Relaxed structures from a DFT study of gaseous CoCp(CO)(OH2); name: aqua(carbonyl)(cyclopentadienyl)cobalt

They can include metastable forms and fragments. An ion may have rearranged or come apart. Learned potentials proposed many of the starting structures.

The neutral form of CoCp(CO)(OH2) (6 C, 1 Co, 7 H and 2 O atoms, triplet), relaxed in ωB97X-D3(BJ):
16
pbc="F F F"
Co -0.411 0.527 -0.392
C -0.3 -0.836 1.413
C -0.908 -1.552 0.343
C 0.015 -1.599 -0.738
C 1.212 -0.934 -0.327
C 1.008 -0.456 1.002
H -0.753 -0.624 2.382
H -1.912 -1.975 0.344
H -0.148 -2.09 -1.698
H 2.129 -0.853 -0.912
H 1.735 0.082 1.613
C -2.007 1.372 -0.236
O -3.065 1.763 -0.034
O 0.919 2.174 -1.159
H 0.687 3.035 -0.788
H 1.797 1.967 -0.813

The cation of CoCp(CO)(OH2) (6 C, 1 Co, 7 H and 2 O atoms, charge +1, doublet), relaxed in ωB97X-D3(BJ):
16
pbc="F F F"
Co -0.214 0.528 -0.183
C -0.373 -0.849 1.391
C -0.921 -1.401 0.152
C 0.119 -1.483 -0.79
C 1.279 -0.901 -0.188
C 0.987 -0.584 1.184
H -0.933 -0.687 2.313
H -1.952 -1.726 0.007
H 0.035 -1.84 -1.817
H 2.252 -0.787 -0.67
H 1.678 -0.145 1.904
C -1.85 1.335 0.124
O -2.874 1.745 0.358
O 0.716 1.977 -1.13
H 0.403 2.881 -1.268
H 1.647 1.937 -1.386

The anion of CoCp(CO)(OH2) (6 C, 1 Co, 7 H and 2 O atoms, charge -1, doublet), relaxed in ωB97X-D3(BJ):
16
pbc="F F F"
Co -0.426 0.029 -0.625
C 1.622 -0.05 0.393
C 0.603 0.412 1.279
C 0.128 1.665 0.78
C 0.853 1.965 -0.408
C 1.778 0.911 -0.641
H 2.183 -0.98 0.493
H 0.28 -0.08 2.198
H -0.638 2.292 1.239
H 0.717 2.848 -1.035
H 2.463 0.836 -1.488
C -1.524 -0.808 -1.593
O -2.287 -1.434 -2.247
O -1.933 -2.751 0.905
H -2.403 -2.903 0.075
H -1.417 -1.952 0.674
